DFT results

r²SCAN gives the (111) facet of Ti6CSb2 (Fm-3m, #225) (14.3 Å thick) an avg. NN distance rNN of 2.286 Å, a slab thickness d between the centres of the outermost atoms of 12.47 Å and a shortest interatomic distance of 2.044 Å.